Simulation summary

| Crystal | Case | Theory | Remark | q_stable (E_F = E_VBM of bixbyite In2O3) [e] | Charge state of lowest formation energy with E_F at the CBM of In2O3 in the bixbyite structure [e] |
|---|---|---|---|---|---|
| near-interface N_O defect in a-Al2O3/In2O3(001) (bixbyite) | 7.2 Å past interface 1 into the bixbyite In2O3 | HSE06 | one site in one model; shallow levels aren't counted; includes a wider rearrangement of the stack | 3 | -1 |